Simulation summary

Calculations on interstitial C next to interstitial H in 4H-SiC [P63mc] (net spin 1 μB at charge 0 and 0 μB at charge -1, in a metastable form at charge -1) with HISS (remark: this method missed its lab check) yield an acceptor ionization energy (0/-) of 3.13 eV and an E<sub>CBM</sub> - E(0/-) of 0.55 eV. With a mean-field microkinetic model on RPBE//rev-vdW-DF2 (worse than guessing on published processes), we obtain for thermal ALD of W on W(110) from WOF4, then HCOOH (doses: 10 Pa for 2 s then 100 Pa for 10 s, with 5 s purges) (remark: this model missed its lab check; saturation is unsure, as dense layers rebuild the surface; no growth of W; that may be false, as this functional puts deposition too far uphill) a net areal density of W atoms added per cycle at 100 °C of 0.00 atoms/nm², a net areal density of W atoms added per cycle at 200 °C of 0.00 atoms/nm², a net areal density of W atoms added per cycle at 300 °C of 0.00 atoms/nm² and a net areal density of W atoms added per cycle at 400 °C of 0.00 atoms/nm². With r2SCAN, we obtain for Zn at an W site in a-Ni<sub>55</sub>W<sub>45</sub> (averaged over the different sites) (remark: not checked against measurements; a learned potential made the glass; only 1 site gave a value) a substitutional energy with respect to bulk zinc and bulk tungsten of 0.35 eV. With r2SCAN+rVV10, we obtain for the reaction Ti* + 4 F* + 3 HNMe2(g) → Ti vacancy + TiF(NMe2)3(g) + 3 HF(g) at a top Ti atom (originally bonded to 4 O and 2 F) on fluorinated anatase TiO<sub>2</sub>(101) surface bearing 10.3 F per nm² (simulation cell with a 1.16 nm² cross-section parallel to the surface) (remark: this method missed its lab check on which materials etch) an overall reaction energy per removed atom of 6.46 eV. With r2SCAN, we obtain for nickel diffusion via vacancies in cubic CoSi<sub>2</sub> (cobalt disilicide) [Fm-3m, no. 225] (initial configuration Ni on Si site plus V(Si), ground-state pair has Ni shifted to the Co site) a net atomic charge of Ni from Bader analysis, lowest-energy state of -0.70 e, a magnetic moment of the nickel atom in the minimum-energy configuration of 0 μB, a defect-induced volume change upon relaxation, lowest-energy state of -6.8 Å^3, a closest Ni-Si contact in the lowest-energy structure of 2.27 Å and a closest Ni-Co contact in the lowest-energy structure of 2.61 Å. Calculations on the fragmentation of surface-bound SiH<sub>3</sub>CH<sub>3</sub> into CH<sub>3</sub> and SiH<sub>3</sub> adsorbates on Si-terminated NbSi<sub>2</sub>(10-12) after preadsorption of 16.3 × 10¹⁴ F atoms/cm² (1.53 nm² of surface per periodic cell) with harmonic transition-state theory on rev-vdW-DF2 (remark: this method missed its lab check on clean surfaces' barriers; the surface itself rearranges; the layer rearranges into a higher form than its reference, and a lower one may exist; the layer has a lower arrangement that the search missed; may include a further rebuilding of the surface; a lower path, on which other bonds change too, may exist) yield a log10 of the reverse rate coefficient in s⁻¹ per surface site at 300 °C, for unit coverages of the reacting species of -21.5. Calculations on the reaction SiCl4(g) → SiCl3* + Cl* (dissociative adsorption; SiCl3 goes to the Si rest atom and Cl to the Si adatom) at an adatom and the nearest rest atom (bare Si and bare Si) on clean Si(111)-2×2 with adatoms (1.54 nm² cell) with HSE06-D3(BJ)//r2SCAN+rVV10 (remark: not checked against measurements) yield an adsorption energy E<sub>ads</sub> of the reactant (negative = exothermic) of -0.68 eV and a reaction energy ΔE (separated reactants → product) of -2.73 eV. Calculations on the complex formed by an indium vacancy defect and a substitutional magnesium impurity at the indium site in bixbyite indium oxide [Ia-3, no. 206] (lowest-energy structure taken separately for each charge) with DD-r2SCAN (remark: the supercell may bias an open shell's anisotropy; not checked against measurements) yield a P<sub>min</sub> (q = -1, E<sub>F</sub> at VBM), lowest principal value of the elastic dipole tensor P<sub>ij</sub> (P > 0 for expansion) of -8.5 eV, a second-largest principal value of the elastic dipole tensor P<sub>ij</sub> at q = -1 with the Fermi level at the valence band edge (positive sign for expansion) of 0.1 eV and a largest eigenvalue of the defect force-dipole tensor at charge -1, with the Fermi level at the valence band edge (positive when the defect expands the lattice) of 2.1 eV. Calculations on Tc on Si's site in β-Si3N4 [P63/m] (net spin 0 μB at charge -3 and 1 μB at charge -4, in a metastable form at charge -4) with HSE06 (remark: one charge is never the lowest (negative U); an unsure charge correction; such barriers missed their lab check, and real ones can be far lower) yield a classical electron capture barrier at charge -3 from the configuration coordinate diagram of 0.29 eV and an electron capture barrier from Marcus theory (initial charge state -3) of 0.27 eV. With r2SCAN, we obtain for the complex formed by a substitutional nitrogen impurity at the oxygen site and a substitutional nitrogen impurity at the oxygen site in α-quartz germanium dioxide (net charge 0 e) (remark: such values missed their lab check) an initial-state O 1s core-level binding energy shift relative to the pristine crystal for an atom 5.2 Å from the defect center of -0.11 eV, an initial-state O 1s core-level binding energy shift relative to the pristine crystal for an atom 5.3 Å from the defect center of -0.12 eV and an initial-state O 1s core-level binding energy shift relative to the pristine crystal for an atom 6.7 Å from the defect center of -0.11 eV. With DD-PBE0 on HSE06 geometries, we obtain for the complex formed by a substitutional boron impurity at the aluminum site and a substitutional boron impurity at the aluminum site in wurtzite aluminum nitride [P6<sub>3</sub>mc, no. 186] (charge -1, spin 1/2, about C1 symmetry, nucleus: Al with 4 N at 1.89 to 1.94 Å, 2.47 Å from the atom with the most spin) (remark: this charge is never the stable one; the isotropic part lacks core polarization) an isotropic ²⁷Al HFCC of -9.70 MHz and a b(²⁷Al) = (A<sub>∥</sub> − A<sub>iso</sub>)/2 of 6.40 MHz. Calculations on AbC AcB-stacked SnSSe on PtSe<sub>2</sub>, with SnSSe ordered S-Sn-Se from the bottom (stacking sequence read from the bottom up, capital letters denote anions, lattice-matched by strain) with LDA (remark: not checked against measurements; rough, as the gap is nearly or fully closed) yield an absolute VBM position (referenced to the vacuum above) of -5.347 eV and a conduction band minimum relative to the top vacuum level of -5.350 eV.